SnPuCuS₃ (space group P2₁/m)
functional: r2SCAN
absolute difference between majority- and minority-spin VBM energies: 0.61 eV
opposite-spin CBM relative to the overall CBM: 0.75 eV